| formula | case | functional | remark | result |
|---|---|---|---|---|
| pristine C54-TiSi2(001) | HfCl4 adsorbed on a full inhibitor layer of acetylacetone (enol) (bound by Hacac → C5H7O2* + H*; 2.6 per nm²), less one molecule per cell,, 1.57 nm² cell | transition-state theory on optB88-vdW//r2SCAN+rVV10 | not checked against measurements; the slab has a lower form; with estimated vibrations | Arrhenius activation energy of molecular desorption (250 °C) 2.82 eV; log10 of the rate constant of molecular desorption in s⁻¹ (150 °C) -15.9; log10 of the rate constant of molecular desorption in s⁻¹ (250 °C) -9.5; log10 of the rate constant of molecular desorption in s⁻¹ (350 °C) -5.2 |
| clean W(110) | trichloro(propyl)silane adsorbed, 1.13 nm² cell | transition-state theory on r2SCAN+rVV10 | - | Arrhenius activation energy of molecular desorption (250 °C) 0.92 eV; log10 of the prefactor of molecular desorption in s⁻¹ (250 °C) 17.6; log10 of the rate constant of molecular desorption in s⁻¹ (150 °C) 6.6; log10 of the rate constant of molecular desorption in s⁻¹ (250 °C) 8.7; log10 of the rate constant of molecular desorption in s⁻¹ (350 °C) 10.1; log10 of the rate constant of molecular desorption in s⁻¹ (450 °C) 11.1 |
| amorphous SiO2 with a methylated surface, used as a model of SiOCH, having 2.8 Si-CH3 and 1.4 OH per square nanometer | H2O adsorbed on a full inhibitor layer of bis(dimethylamino)dimethylsilane (bound by SiMe2(NMe2)2 + H* → SiC4H12N* + C2H7N; 0.7 per nm²), 1.45 nm² cell | transition-state theory on rev-vdW-DF2//r2SCAN+rVV10 | r2SCAN+rVV10 missed its lab check on layers' densities and losses; one patch of a glass that a learned potential made; the slab may have a lower form | Arrhenius activation energy of molecular desorption (250 °C) 0.16 eV; log10 of the rate constant of molecular desorption in s⁻¹ (150 °C) 12.5; log10 of the rate constant of molecular desorption in s⁻¹ (250 °C) 12.9 |
| amorphous HfO2 with 6.7 OH/nm² | (tert-butyl)phosphine adsorbed, 1.19 nm² cell | transition-state theory on r2SCAN+rVV10 | not checked against measurements; one patch of a glass that a learned potential made | Arrhenius activation energy of molecular desorption (250 °C) 0.89 eV; log10 of the prefactor of molecular desorption in s⁻¹ (250 °C) 17.0; log10 of the rate constant of molecular desorption in s⁻¹ (150 °C) 6.3; log10 of the rate constant of molecular desorption in s⁻¹ (250 °C) 8.4; log10 of the rate constant of molecular desorption in s⁻¹ (350 °C) 9.7; log10 of the rate constant of molecular desorption in s⁻¹ (450 °C) 10.7 |